DFT results

With r²SCAN, we obtain for Ba2MnFeO6 [#166] a formation enthalpy of -2.4 eV atom⁻¹.
With GGA-PBE, we obtain for Li5CuBeO3(O2)4 [#8] a formation enthalpy of -1.1 eV atom⁻¹.
With r2SCAN+U+rVV10, we obtain for CoPtI6 [C2] a formation enthalpy of -0.2 eV atom⁻¹.
Calculations on Cs2MnCrO4 [#82] with r²SCAN yield a formation enthalpy of -2.0 eV atom⁻¹.
With r²SCAN, we obtain for AcMnPO [#129] a formation enthalpy of -2.2 eV atom⁻¹.
Calculations on KB3O5 [#113] with r2SCAN+rVV10 yield a formation enthalpy of -2.6 eV atom⁻¹. In experiments on K2B6O10 (phase not stated), the formation enthalpy is -1107.4 kcal/mol, or -2.6679 eV/atom (polycrystal, 298 K, solution calorimetry).
With GGA-PBE, we obtain for Sc3Zr2TiSi4 [#118] a formation enthalpy of -0.8 eV atom⁻¹.
Calculations on Sn2SeS3 [#6] with r2SCAN+rVV10 yield a formation enthalpy of -0.5 eV atom⁻¹.
Calculations on Fe4BeB [#124] with r²SCAN yield a formation enthalpy of -0.2 eV atom⁻¹.
With r2SCAN+rVV10, we obtain for KTl5S3 [Pnma] a formation enthalpy of -0.6 eV atom⁻¹.
Calculations on Ti2OsIrCu [#107] with GGA-PBE yield a formation enthalpy of -0.5 eV atom⁻¹.
Calculations on kagome FeSn with r²SCAN yield a formation enthalpy of 0.1 eV atom⁻¹.
With r2SCAN+rVV10, we obtain for RbCuMnF6 [#15] a formation enthalpy of -2.6 eV atom⁻¹.
Calculations on Fe3CoRh2Si2 [#115] with r²SCAN yield a formation enthalpy of -0.4 eV atom⁻¹.
Calculations on LaNi3Al5 [#99] with GGA-PBE yield a formation enthalpy of -0.6 eV atom⁻¹.
With r²SCAN, we obtain for ZrCuAs [P63/mmc] a formation enthalpy of -0.7 eV atom⁻¹.
Calculations on Ca7N [#164] with r2SCAN+rVV10 yield a formation enthalpy of -0.3 eV atom⁻¹.
With r²SCAN, we obtain for Ti3Pt4Sb4 [#38] a formation enthalpy of -0.9 eV atom⁻¹.
Calculations on Cs2SiH6 [#225] with r²SCAN yield a formation enthalpy of -0.3 eV atom⁻¹.
With r²SCAN, we obtain for cubic SiP2 a formation enthalpy of -0.1 eV atom⁻¹.
With r2SCAN+rVV10, we obtain for La6Ru3I2 [#164] a formation enthalpy of -0.7 eV atom⁻¹.
Calculations on BaCuSn3 [#107] with r²SCAN yield a formation enthalpy of -0.4 eV atom⁻¹.
Calculations on LiCoSbO4 [#12] with r²SCAN yield a formation enthalpy of -1.6 eV atom⁻¹.
With r2SCAN+U, we obtain for Ni2Fe3F12 [C2/m] a formation enthalpy of -2.4 eV atom⁻¹.
With r2SCAN+D4, we obtain for CN2S2Cl2 [#67] a formation enthalpy of 0.1 eV atom⁻¹.
Calculations on Zr2CN [#166] with GGA-PBE yield a formation enthalpy of -1.3 eV atom⁻¹.
Calculations on Sr2HfTiO6 [P4/mbm] with r²SCAN yield a formation enthalpy of -3.5 eV atom⁻¹.
Calculations on HfMn6Ge6 [#191] with r²SCAN yield a formation enthalpy of -0.3 eV atom⁻¹.
Calculations on YNiSn [#216] (no spin) with r²SCAN yield a formation enthalpy of -0.6 eV atom⁻¹.
Calculations on cubic TiSnO3 [#221] with r2SCAN+rVV10 yield a formation enthalpy of -2.4 eV atom⁻¹.
With r²SCAN, we obtain for ThCo4Ni [#187] a formation enthalpy of -0.1 eV atom⁻¹.
Calculations on Li2BaCdBi2 [#38] with r²SCAN yield a formation enthalpy of -0.7 eV atom⁻¹.